Computed values

orthorhombic ordered Hf$_{0.75}$Zr$_{1.25}$O (space group Imm2) by MACE-MPA-0 (machine-learned potential) -> largest normal-mode wavenumber at the simulation cell's Brillouin-zone center 453.1 cm⁻¹, energy of mixing ΔE$_{mix}$ (reference states: Zr$_2$O and Hf$_2$O, both in space group P42/mnm) -1.978 meV per atom